Simulation summary

According to r²SCAN+rVV10, one adsorbed Cu atom at a B-type step (triangular microfacet) of Cu(111) with an alternating Cu–Mg step edge (remark: this method missed its lab check on barriers; the adatom is metastable, as it's lower once it enters or rearranges the surface; the added element's arrangement is assumed) has an upper-terrace diffusion barrier (hopping) of 0.071 eV, a diffusion barrier for hopping along the lower step edge of 0.440 eV, an activation energy for hopping down over the step edge, starting at the upper edge of 0.700 eV, an Ehrlich–Schwoebel barrier for hopping (step-descent saddle energy minus terrace saddle energy) of 0.450 eV, an activation energy for step descent via the exchange mechanism, starting at the upper edge of 0.178 eV and an Ehrlich-Schwoebel (ES) barrier, exchange mechanism, as descent saddle minus terrace saddle of -0.071 eV.

At the scalar-relativistic r²SCAN level, a neutral Zn atom interacting with a neutral Hf atom in vacuum (lowest electronic state found, classical scattering by the repulsive part of the potential, Hf striking Zn at rest, by laboratory energy) (remark: not checked against measurements) shows a Sn at 373 eV of 632 eV Å², a Sn at 1119 eV of 1210 eV Å², a Sn at 3730 eV of 2330 eV Å² and a Sn at 11190 eV of 3940 eV Å².